Crystal  System  Theory  Remark  Mean anion shift relative to the cation sublattice [Å]  Effective charge per anion over the polarization reversal path [e]
Zn-Ge co-doped wurtzite GaN with 25% Zn and 25% Ge on the cation sites  zero external stress, single Ga24Zn12Ge12N48 SQS cell, concerted ferroelectric switching via layered hexagonal geometry  r²SCAN+rVV10  -  1.288  -2.96
polar orthorhombic (Pca21) HfO2 with Tm on 12.5% of the cation sites and compensating vacancies on 3.12% of the O sites  zero external stress, single Hf28Tm4O62 SQS cell, concerted ferroelectric switching by O migration across the cation layers via Pbcm  r²SCAN+rVV10  -  0.754  -2.02
polar orthorhombic (Pca21) HfO2 with Nd on 6.25% of the cation sites and compensating vacancies on 1.56% of the O sites  ε = 0% (biaxial), (111) film, Hf30Nd2O63 SQS supercell, uniform P reversal, oxygen moving across the cation planes via a Pbcm structure  r²SCAN+rVV10  -  0.696  -2.04
polar orthorhombic (Pca21) Hf0.5Zr0.5O2 with Sr on 3.12% of the cation sites and compensating vacancies on 1.56% of the O sites  ε = +1% (biaxial), (001) film, Zr16Hf15SrO63 SQS supercell, uniform P reversal, oxygen moving across the cation planes via a Pbcm structure  r²SCAN+rVV10  -  0.702  -2.05
wurtzite ZnO:Li (8.33% of cation sites) with compensating O vacancies (4.17% of O sites)  zero external stress, single Zn44Li4O46 SQS cell, concerted ferroelectric switching via layered hexagonal geometry  r²SCAN+rVV10  -  1.236  -2.01
polar orthorhombic (Pca21) Hf0.5Zr0.5O2 with Zn on 3.12% of the cation sites and compensating vacancies on 1.56% of the O sites  ε = -2% (biaxial), (001) film, Zr16Hf15ZnO63 SQS supercell, uniform P reversal, oxygen moving across the cation planes via a Pbcm structure  r²SCAN+rVV10  -  0.686  -1.95
wurtzite AlN with Li on 12.5% of the cation sites and Hf on 25% of the cation sites  stress-free, one quasi-random Al30Hf12Li6N48 cell, uniform polarization reversal through the layered hexagonal structure  r²SCAN+rVV10  -  0.956  -3.03
polar orthorhombic (Pca2_1) HfO2, La on 3.12% of cation sites, Y on 3.12% of cation sites, compensating O vacancies on 1.56% of O sites  stress-free, one Hf30LaYO63 SQS, homogeneous ferroelectric reversal along the tetragonal-mediated path  r²SCAN+rVV10  the tetragonal structure is distorted  0.533  -1.95
Ba,W-codoped polar orthorhombic Hf0.5Zr0.5O2 (Pca2₁) with 3.12% Ba and 3.12% W on the cation sites  stress-free, one Hf15Zr15BaWO64 SQS, homogeneous ferroelectric reversal along the tetragonal-mediated path  r²SCAN+rVV10  the tetragonal structure is no minimum here, so the path may pass by others  0.570  -1.95
polar o-phase of Hf0.5Zr0.5O2 (Pca2₁)  (101) thin film, in-plane biaxial strain +1%, one Hf16Zr16O64 quasirandom supercell, homogeneous ferroelectric switching along the polar/spacer layer-exchange path  r²SCAN+rVV10  -  0.556  -1.95
ZrO2:Sn (Pca2₁, Sn on 6.25% of cation sites)  (001) thin film, in-plane biaxial strain 0%, one Zr30Sn2O64 quasirandom supercell, homogeneous ferroelectric switching along the polar/spacer layer-exchange path  r²SCAN+rVV10  -  0.557  -1.96